First-principles data

At the r²SCAN level, intermetallic PdCuZnAl in P4mm shows an average Bader charge of Pd of -1.30 e, an average Bader charge of Cu of -0.72 e, an average Bader charge of Zn of 0.27 e and an average Bader charge of Al of 1.75 e.
At the r²SCAN level, intermetallic PdPtAgAl in P4mm shows an average Bader charge of Pd of -0.97 e, an average Bader charge of Pt of -1.31 e, an average Bader charge of Ag of 0.13 e and an average Bader charge of Al of 2.14 e.